Computed values

clean W(110) surface versus an a-SiO₂ surface with 4.1 OH groups per nm², initial uptake of (cyclopentadienyl)tris(dimethylamido)hafnium after the inhibitor acetic acid (100 Pa; a layer with a one-molecule gap in each cell wherever it stays), precursor at 10 Pa
functional: transition-state theory on rev-vdW-DF2//r2SCAN+rVV10 (no better than guessing on published processes)
remark: this method missed its lab check on sticking probabilities; first steps on ideal surfaces, not a film's selectivity; one patch of a glass that a learned potential made; the slab has a lower form; this approach missed its lab check on selectivity; uptake on SiO2 is rough; uptake on W(110) may be too low
log10 of the relative uptake rate on W(110) versus SiO₂ at 150 °C: -27.5